LiScHf2O6 (space group R3), Cd substituting for Li, 1 in 4; TM (remark: doubtful: it includes the strain energy of another functional's geometry); ΔE_sub: 4.35 eV
Al8C3N4 (space group R-3m), In substituting for Al (next to 1 N), 1 in 24; HSE06 hybrid DFT (remark: doubtful: it includes the strain energy of another functional's geometry); ΔE_sub: 3.02 eV
CuTl2AsO4 (space group #4), Sb incorporated on the As sublattice, 1/4 substitution; DFT (PBEsol) (remark: doubtful: two programs disagree under PBEsol); ΔE_sub: 1.04 eV
ZnSr3N (space group #166), Al incorporated on the Zn sublattice, 1/7 substitution; HSE06 hybrid DFT; ΔE_sub: -0.12 eV
TlPd2Se3 (space group #164), Ge incorporated on the Tl sublattice, 1/6 substitution; HSE06 hybrid DFT (remark: doubtful: it includes the strain energy of another functional's geometry); ΔE_sub: 1.73 eV
Hg2Cd3MgTe6 (space group #1), P incorporated on the Te sublattice (site 1 of 6), 1/12 substitution; r2SCAN meta-GGA; ΔE_sub: 1.71 eV
Ta2AlC MAX phase (space group P63/mmc), Ir substituting for Ta, 1 in 16; r2SCAN meta-GGA; ΔE_sub: 2.13 eV
MoZr2B6 (space group #191), Hf incorporated on the Zr sublattice, 1/12 substitution; r2SCAN meta-GGA (remark: doubtful: it includes the strain energy of another functional's geometry); ΔE_sub: -0.04 eV